{"formula": "MoPd₁₂Sn₃", "sg": "P4/mmm, No. 123", "xc": "DFT (PBEsol)", "electronic density of states near the Fermi level (within about 0.4 eV) [states/eV per atom]": 0.515, "spin polarization near the Fermi level [%]": 11.95, "maximum site-projected spin moment [Bohr magnetons]": 0.628}
{"formula": "Mg₇Pt₂Au₂", "sg": "Imm2, No. 44", "xc": "hybrid DFT (HSE06)", "electronic density of states near the Fermi level (within about 0.4 eV) [states/eV per atom]": 0.273}
{"formula": "TaVGe", "sg": "P4/nmm", "xc": "WC", "electronic density of states near the Fermi level (within about 0.4 eV) [states/eV per atom]": 0.589}
{"formula": "Y4AsTe3", "sg": "Cmmm", "case": "Ga substituting for As, 1 in 4", "xc": "hybrid DFT (HSE06)", "electronic density of states near the Fermi level (within about 0.4 eV) [states/eV per atom]": 0.348}